compound	symmetry	case	method	remark	result
bare α-Al2O3(0001)	-	surface Al atom (bonded to 3 O, and to N of the adsorbate; 0.5 Å above the adsorbate-free surface's top heavy atom) beside reacted Ta(NMe2)5 (split into C8H24N4Ta (on Al and O) and C2H6N (on Al)), coverage 0.73 per nm²	r²SCAN ΔSCF on r²SCAN+rVV10 geometries	its lab check passed, but had no case like this; other products may be lower	binding energy offset of the aluminum 2p3/2 photoemission peak from the substrate's own peak -1.38 eV; initial-state component of the Al 2p3/2 binding energy shift with respect to the substrate line -1.59 eV; final-state (screening) contribution to the Al 2p3/2 binding energy shift from the substrate line 0.21 eV
F_i in low-density a-InGaZnO<sub>4</sub> (ρ = 5.53 g/cm³)	-	at a site where it rests at charge -1 as a fluoride ion, with F bonded to Zn at 1.99 Å, In at 2.22 Å, Zn at 2.25 Å, In at 2.52 Å, Fermi level at the conduction band minimum, against ½F2	HSE06	a learned potential made the glass; not checked against measurements; one site in one model	defect formation energy, q = -1 -3.31 eV
LuSi	Cmcm	interstitial Si, in an open site, not as a dumbbell, lowest such form found	r²SCAN + dilute-defect thermodynamics	not checked against measurements	apparent activation energy of defect formation at 300 °C in the perfectly stoichiometric compound 3.51 eV; apparent defect formation energy at 300 °C, 0.2 at.% excess Lu 5.62 eV; apparent defect formation energy at 300 °C, 0.2 at.% excess Si 2.06 eV
F-for-O substitution in amorphous In-Zn oxide with 5 In to every 1 Zn	-	in place of an O atom that was bonded to Zn at 1.87 and 1.91 Å and In at 2.03 Å, Fermi level at the bottom of the conduction band, with 1/2 F<sub>2</sub> and 1/2 O<sub>2</sub> as references	DD-PBE0	a learned potential made the glass; not checked against measurements; one site in one model; includes a lasting rearrangement of the glass	defect formation energy, q = -1 0.68 eV
W(110)-(2×1)-O (0.5 ML, threefold hollow sites)	-	reaction SiMe3(NMe2) → C5H14NSi* + H* (by C-H scission, on the surface's metal atoms; SiMe3(NMe2) = (dimethylamino)trimethylsilane), lateral cell area 1.13 nm², under 10 Pa of gas	transition-state theory on r²SCAN+rVV10	this method missed its lab check on sticking probabilities; a lower path may exist; assumes that the H is carried off	log10(r<sub>net</sub> / s⁻¹) per site at 150 °C, competing reactions neglected 4.4; log10(r<sub>net</sub> / s⁻¹) per site at 250 °C, competing reactions neglected 4.1; log10(r<sub>net</sub> / s⁻¹) per site at 350 °C, competing reactions neglected 3.7; log10(r<sub>net</sub> / s⁻¹) per site at 450 °C, competing reactions neglected 3.3
splitting of surface-bound C<sub>2</sub>H<sub>2</sub> into 2 surface-bound CH fragments on rhodium(111) with a pre-existing oxygen coverage of 11.9 atoms per nm²	-	cell cross-section 1.01 nm^2	optB88-vdW//rev-vdW-DF2	the same calculation in rev-vdW-DF2 missed its lab check on clean surfaces' barriers; the layer rearranges into a higher form than its reference, and a lower one may exist; any barrier to entering the layer is left out	E<sub>a</sub>,app (from the gas-phase reactant) 0.14 eV
non-crystalline SiO<sub>2</sub> carrying 4.1 Si-CH<sub>3</sub> terminations per nm² of surface	-	surface O atom (bonded to 2 Si; 2.8 Å below the adsorbate-free surface's top heavy atom) beside reacted ClF3 (split into ClF (with no bond to the surface), CH3F (with CH3 from the slab, with no bond to the surface) and F (on Si)), 0.69 nm⁻² coverage	PBEsol ΔSCF on r²SCAN+rVV10 geometries	its lab check passed, but had no case like this; one small patch, and a learned potential made the glass; other products may be lower	BE(O 1s) relative to E<sub>vac</sub> of the surface prior to adsorption (single-line experimental calibration) 537.38 eV; binding energy offset of the oxygen 1s photoemission peak from the substrate's own peak 0.08 eV
free-standing rock-salt (Fm-3m) ZnO(100) slab with 5 cation layers	-	clean surface	LDA on r²SCAN+rVV10 geometries	not checked against measurements	surface energy σ (mean of both faces) 0.97 J/m²; energy relative to bulk wurtzite (P63mc) 435.7 meV per cation; energy of the crystal that it was cut from relative to the bulk wurtzite (P63mc) phase 216.6 meV per cation; absolute value of the vacuum-level discontinuity across the film 0.01 eV
Be	P6<sub>3</sub>/mmc	(10-12) coherent twin boundary	r²SCAN	rough	expansion normal to the fault plane 0.03 Å
Ti(HBr)NBr<sub>3</sub>* formation from Ti(NH)Br<sub>4</sub>* on N/Ti-terminated TiN(100)	-	-	harmonic transition-state theory on rev-vdW-DF2	this method missed its lab check on barriers; no saddle was found on the path	log10 of the rate constant of the forward reaction in s⁻¹ at 200 °C -0.2; log10 of the rate constant of the forward reaction in s⁻¹ at 300 °C 2.4; log10 of the rate constant of the forward reaction in s⁻¹ at 400 °C 4.2
gas-phase reaction SiH2Cl2 + HF → SiHFCl2 + H2	-	-	transition-state theory on r²SCAN-D4//PBE0-D3(BJ)	not checked against measurements; the barrier from the reactants' complex may be much higher	decadic logarithm of the rate per molecule (s⁻¹) at T = 200 °C with 100 Pa of the co-reactant -8.4; decadic logarithm of the rate per molecule (s⁻¹) at T = 300 °C with 100 Pa of the co-reactant -6.4; decadic logarithm of the rate per molecule (s⁻¹) at T = 400 °C with 100 Pa of the co-reactant -4.9
an adatom of H on free-standing monolayer WS2 (2H) under 2% biaxial compression	-	-	HSE06	-	stable charge state, max. 1 e; most negative stable charge state -1 e